Simulation summary

We ran r2SCAN+U on orthorhombic Cu₂Mn₂O₇ in No. 43 and found that its magnetic polarization J is 0.18 T.
We ran r2SCAN on monoclinic Ba₂Mg₂Ag in No. 15 and found that its magnetic polarization J is 0.045 T and its spin polarisation P(E_F) is 9 %.
We ran r2SCAN on Fe3In2S2 in R-3m and found that its magnetic polarization J is 0.70 T and its spin polarisation P(E_F) is -32 %.
When GdPuO4 in I41/amd is calculated with r2SCAN, the magnetic polarization J is 1.52 T.
When KCdUCl6 in P-31c is calculated with r2SCAN+U, the magnetic polarization J is 0.12 T.
When monoclinic MnP₂O₆ in No. 15 is calculated with r2SCAN+U, the magnetic polarization J is 0.25 T.
When CuMnTeO6 in Pc is calculated with r2SCAN+U, the magnetic polarization J is 0.25 T.
We ran r2SCAN on tetragonal LaTa₂Fe₃ in No. 123 and found that its magnetic polarization J is 0.18 T and its spin polarisation P(E_F) is -30 %.
We ran r2SCAN+rVV10 on Cr3Nb5Se20 in Pm and found that its magnetic polarization J is 0.17 T and its spin polarisation P(E_F) is 1 %.
We ran r2SCAN on tetragonal ScZr₂Al₂ in No. 127 and found that its magnetic polarization J is 0.069 T and its spin polarisation P(E_F) is 11 %.
We ran r2SCAN+U+rVV10 on CrNp2Cl8 in C2/m and found that its magnetic polarization J is 0.17 T.
When tetragonal Fe₃PtAl₄ in No. 123 is calculated with r2SCAN, the magnetic polarization J is 0.30 T and the spin polarisation P(E_F) is -44 %.
We ran r2SCAN on HfTiZnIn in P4mm and found that its magnetic polarization J is 0.20 T and its spin polarisation P(E_F) is -23 %.
We ran r2SCAN+U+rVV10 on trigonal Cs₂RbNiBr₆ in No. 164 and found that its magnetic polarization J is 0.030 T and its spin polarisation P(E_F) is 100 %.
When monoclinic KPb₂PuBr₈ in No. 10 is calculated with r2SCAN+rVV10, the magnetic polarization J is 0.13 T.
We ran r2SCAN+rVV10 on C8H20N14Ni in P-1 and found that its magnetic polarization J is 0.068 T.
We ran r2SCAN on rhombohedral LaNi₂Pt in No. 166 and found that its magnetic polarization J is 0.075 T and its spin polarisation P(E_F) is -44 %.
We ran r2SCAN on Sc2MoMn in P4mm and found that its magnetic polarization J is 0.26 T and its spin polarisation P(E_F) is -17 %.
We ran r2SCAN on rhombohedral Na₈AmSi₆O₁₈ in No. 166 and found that its magnetic polarization J is 0.14 T.
We ran r2SCAN on rhombohedral LaFe₃ in No. 166 and found that its magnetic polarization J is 1.18 T and its spin polarisation P(E_F) is -49 %.
When triclinic Na₂Mn₃O₇ in No. 2 is calculated with r2SCAN+U, the magnetic polarization J is 0.76 T.
We ran r2SCAN on rhombohedral MgCr₄S₈ in No. 166 and found that its magnetic polarization J is 0.49 T and its spin polarisation P(E_F) is 93 %.
When rhombohedral Li₄Sc₃PuS₈ in No. 166 is calculated with r2SCAN, the magnetic polarization J is 0.19 T.
When orthorhombic CsMnUTe₃ in No. 63 is calculated with r2SCAN+rVV10, the magnetic polarization J is 0.11 T and the spin polarisation P(E_F) is -100 %.